Simulation summary

- monoclinic Hf₂Ta₂Se₂Te₅S in Cm, no. 8: SevenNet-l3i5 (machine-learned potential) (remark: doubtful: it includes the strain energy of another functional's geometry) energy of mixing from HfTaSeTe3 and HfTaSeS3 in the Pm structure 10.08 meV/atom
- monoclinic Hf₂Ta₂Se₂TeS₅ in Cm, no. 8: SevenNet-l3i5 (machine-learned potential) (remark: doubtful: it includes the strain energy of another functional's geometry) energy of mixing from HfTaSeTe3 and HfTaSeS3 in the Pm structure 6.911 meV/atom